{"compound": "low quartz SiO2(0001) with 9.7 F per square nanometre", "system": "etch step (*O)2SiF2 + F(g) → (*O)SiF3 + *O• (F• breaking the Si-O back bond, from the Si side), surface unit cell of 1.44 nm²", "method": "r²SCAN+rVV10", "remark": "this method missed its lab check on barriers; semilocal DFT tends to lower or remove radicals' barriers", "activation energy E_a, referenced to the adsorbed state [eV]": 0.32, "transition-state energy relative to the separated reactants [eV]": -0.01, "reverse reaction barrier [eV]": 0.71}
{"compound": "(0001) face of wurtzite-structure ZnO after hydroxylation, carrying 5.6 OH bridges per nm²", "system": "Cl atom (bonded to Si; accepting an H bond from O) of intact adsorbed SiHCl3, areal coverage of 0.92 per square nanometer", "method": "HSE06 ΔSCF on r²SCAN+rVV10 geometries", "remark": "not checked against measurements; the slab has an unscreened polarization field; at best metastable, as a reacted form is lower; a bond of the surface opens", "Cl 2p3/2 binding energy minus that of Cl bonded to Si in gaseous SiHCl3 [eV]": -4.44}